## Ga2Se2Te, sheet
PBE results
density of states within about 0.2 eV of the Fermi level: 0.290 states/eV per atom

## YRu3SnSi (P-6m2), +3.6% (0001) biaxial strain, out-of-plane dimension fixed
PBE results
density of states within about 0.2 eV of the Fermi level: 1.019 states/eV per atom
spin polarisation near the Fermi level: -21.29 %
largest spin moment on one atom: 0.253 μB
energy relative to the unstrained cell: 41.27 meV/atom
mean in-plane stress, positive in tension: 9.383 GPa

## rock-salt boron phosphide
GFN1-xTB (tight binding) results
density of states within about 0.2 eV of the Fermi level: 0.385 states/eV per atom
mean Fermi velocity: 11.15 10⁵ m/s
energy relative to the zinc blende structure: 957.6 meV/atom

## Ge5Si3 (R3m), +3% (0001) biaxial strain
GFN1-xTB (tight binding) results
energy relative to the unstrained cell: 18.30 meV/atom
mean in-plane stress, positive in tension: 3.904 GPa